- hydroxylated monoclinic HfO2(001), with 7.6 bridging OH per nm², after adsorbing 5.7 HCl per nm², removal of one surface atom as H2O(g), 1.05 nm² cell: r2SCAN+rVV10 (remark: not checked against measurements; a rebuilt layer, which a real surface needn't reach; an upper bound) energy cost of removal at the easiest site found, with any ligands abstracted from the surface 1.17 eV
- amorphous phase of InGaZnO4 (270 K/ps quench), O atom (bonded to 1 Ga and 3 Zn; 2.69 Å from the defect) at interstitial H (charge +1; as a hydroxyl; nearest metals Ga at 2.3 Å, Zn at 2.5 Å, Zn at 2.7 Å, In at 2.8 Å and In at 3.5 Å): HSE06 on r2SCAN geometries (remark: such values missed their lab check; a learned potential made the glass; includes a lasting rearrangement of the glass) ¹⁷O quadrupole coupling constant (C_Q) -2.44 MHz
- w-AlN, Ge_{Al}, charge 0, spin 1/2, about Cs symmetry, nucleus: Al with 4 N at 1.86 to 1.89 Å, 3.2 Å from the atom with the most spin: HSE06 (remark: this charge is never the stable one; the isotropic part lacks core polarization) ²⁷Al principal hyperfine constant Aii (smallest in magnitude) 18.4 MHz, intermediate-magnitude principal value of the ²⁷Al hyperfine tensor 18.5 MHz, ²⁷Al principal hyperfine constant Aii (largest in magnitude) 24.5 MHz
- gas-phase dissociative electron attachment e⁻ + GaBr3(NHMe2) → GaBr3⁻ + HNMe2: B2GP-PLYP-D3(BJ)//ωB97X-D3(BJ) (remark: not checked against measurements) 0 K thermochemical threshold energy -0.36 eV
- the gas-phase dissociative electron attachment e⁻ + SnCl(OH)3 → Sn(OH)3⁻ + Cl: CCSD(T)//ωB97X-D3(BJ) (remark: not checked against measurements) 0 K thermochemical threshold energy 0.74 eV
- Si2N2O in Cmc21, vacancy of O next to interstitial H, charge -1, atom: Si with 1 H at 1.55 Å, 3 N at 1.79 to 2.02 Å and 1 Si at 2.45 Å, 1.2 Å from the defect: HSE06 ΔSCF on r2SCAN geometries (remark: such values missed their lab check; the frozen core may make Si's shifts 10 to 20% too large) change in silicon 2p binding energy from its perfect-crystal value -1.88 eV
- neutral hydrolysis of the Si–C bond of the SiC or SiCO model cluster Si(CH2SiH3)2F-CH2SiH3 in water, 3 further explicit waters, in pure water, associative path: ωB97M-V/SMD//B3LYP-D4 (remark: this method missed its lab check) electronic energy of the post-reaction complex with respect to the separated reactants -113.3 kJ/mol
- the 180° domain wall on (21-30) in wurtzite SiC, an IDB* with a kink every 2½ cells, whose step moves those kinks, at +4% biaxial strain across the polar axis: r2SCAN+rVV10 (remark: not checked against measurements; small changes of the gap are unreliable) theoretical energy band gap (of a single domain, on the supercell's k-mesh) 2.74 eV, theoretical energy band gap (with the walls, on the supercell's k-mesh) 2.64 eV, upward shift of the valence band top from its single-domain position 0.08 eV, CBM shift with respect to the single domain -0.02 eV